Crystal; Symmetry; Case; Functional; Remark; Result
Pt₂BaAs; I4̄2d, No. 122; (110) slab, t_film = 5.5 Å; PBEsol; -; E_vac − E_F 3.94 eV
ScPtPd2; P4/mmm; neutral Pd vacancy, 32-atom cell, from the pure elements; r²SCAN; -; defect formation enthalpy ΔH_f 1.72 eV
Rh₃Ru; Pm3̄m, No. 221; neutral ruthenium monovacancy, Rh-rich limit, 32-atom supercell; PBEsol; doubtful; defect formation enthalpy ΔH_f 1.43 eV
YHBrI; R3m, No. 160; nanosheet, 1L nanosheet; HSE06+D3; -; "height difference Δz between the highest and lowest atoms 4.002 Å; lattice parameter a 3.902 Å"
Ni2AuCu; I-4m2; neutral Ni vacancy (site 1 of 2), 32-atom cell; r²SCAN; -; "mean outward displacement of first-shell atoms from the defect site -0.002 Å; maximum host-atom displacement 0.076 Å"
Al₆FeY₂; Fm3̄m, No. 225; -; LDA; doubtful; "density of states N(E) averaged over approximately E_F ± 0.4 eV 0.564 states/eV per atom; highest spin magnetic moment among all atomic sites 0.000 μB"
BiAsSe₃; R3m, No. 160; nanosheet, layer count 2; r2SCAN+rVV10; -; "mean distance to the closest neighbouring atom 2.760 Å; height difference Δz between the highest and lowest atoms 16.34 Å; average layer-to-layer distance 9.594 Å"
calcium stannate; R3̄, No. 148; bismuth-on-calcium substitution, 1 out of 8; PBEsol; -; substitution energy E_sub 5.97 eV
Zr₄ScN₄; I4/m, No. 87; (001) slab, t_film = 6.8 Å; PBEsol; -; E_vac − E_F 2.55 eV
Sn₄AuSb₂; C2/m, No. 12; -; OFR2; doubtful: it includes the strain energy of another functional's geometry; formation energy per atom 0.03 eV per atom
CuBa₂O₃; Immm, No. 71; -; SCAN+rVV10; -; density of states N(E) averaged over approximately E_F ± 0.4 eV 0.121 states/eV per atom
lanthanum aluminate; Imma, No. 74; gallium-on-aluminum substitution, 1 out of 12; r²SCAN; -; substitution energy E_sub 3.37 eV
Mn₃Se₄Te₂; P3m1, No. 156; neutral tellurium-on-selenium antisite (site 1 of 4), 36-atom cell, μ_i = μ_i(pure element); rMS-RPBEl; doubtful: it includes the strain energy of another functional's geometry; defect formation enthalpy ΔH_f 0.21 eV
Cu₂AgRu; P3m1, No. 156; -; PET-OMat-S (machine-learned potential); -; "shear modulus (VRH average) 52.93 GPa; VRH-averaged elastic modulus E 142.6 GPa; second-order elastic constant C11 256.2 GPa; second-order elastic constant C12 143.8 GPa; second-order elastic constant C13 93.19 GPa; second-order elastic constant C33 234.6 GPa"
Al₂Ga₃In₂N₇; Cm, No. 8; carbon-on-nitrogen substitution (next to 3 Al and 1 Ga), 1 out of 21; optB86b-vdW; -; "total spin magnetic moment of the cell 0.998 μB; highest spin magnetic moment among all atomic sites 0.271 μB"
Cd₄Mg₂S₄TeSe; Cm, No. 8; -; GLLB-SC; -; calculated energy gap 2.68 eV
TiTaCo3Cu; R3m; Zr substituting for Ti, 1 in 4; r2SCAN+rVV10; -; substitution energy E_sub 0.07 eV
PtCo₃Fe; P2₁/m, No. 11; (010) slab, t_film = 3.6 Å; EV93; -; net spin moment 1.83 μB/atom
Cr₄Mo₃V₂; P3̄m1, No. 164; (101̄0) slab, t_film = 3.6 Å; r2SCAN+rVV10; -; density of states N(E) averaged over approximately E_F ± 0.2 eV 1.075 states/eV per atom
CuAg₄; Cmcm, No. 63; -; r²SCAN; -; formation energy per atom 0.06 eV per atom
CuPd₆Fe₂; Fmmm, No. 69; (100) slab, t_film = 5.8 Å; PBEsol; -; surface formation energy 1.96 J m-2
Nb2GaC MAX phase; P63/mmc; Hg substituting for Ga, 1 in 8; r²SCAN; -; "lattice parameter a 3.148 Å; cell parameter along the c axis 13.65 Å; avg. dopant–NN distance (12 neighbors) 3.026 Å; volume change per atom 1.364 %"
6H-ZnS; P63mc; As substituting for Zn (site 2 of 3), 1 in 24; r²SCAN; -; "total spin magnetic moment of the cell 1 μB; highest spin magnetic moment among all atomic sites 0.384 μB"
Au₂La; -; thin (110)-oriented layer, slab thickness of about 8 Å; r²SCAN; -; E_vac − E_F 3.34 eV